Simulation summary

Pt4Cu4Au5 in I4/m; DFT (r2SCAN); ε_2 at 3 eV excluding the intraband (Drude) term: 10; ε_2 at 5 eV excluding the intraband (Drude) term: 5.5
orthorhombic Np2PaO6 in Immm; r²SCAN+U; E_form: -3.8 eV atom⁻¹
monoclinic MnAg3F7 in Cm; r²SCAN+U; 11 component of the elastic stiffness tensor in Voigt notation: 84.3 GPa; 12 component of the elastic stiffness tensor in Voigt notation: 54.6 GPa; 13 component of the elastic stiffness tensor in Voigt notation: 47.8 GPa; 22 component of the elastic stiffness tensor in Voigt notation: 83.0 GPa; 23 component of the elastic stiffness tensor in Voigt notation: 44.6 GPa; 33 component of the elastic stiffness tensor in Voigt notation: 67.8 GPa
monoclinic SnScCuSe3 in P21/m; r²SCAN with spin–orbit coupling; spin-orbit split-off energy: 0.13 eV; spin splitting ΔE_VB: 0.00 meV; k-linear spin-splitting coefficient of the valence band: 0.00 eV Å; CB spin splitting: 0.00 meV; spin-splitting strength α in the conduction band: 0.00 eV Å